Simulation summary

Co21Mn2Ti5 (space group P-3m1, #164) was studied in DFT (PBE), where its cell volume per atom equals 11.3 Å³ per atom.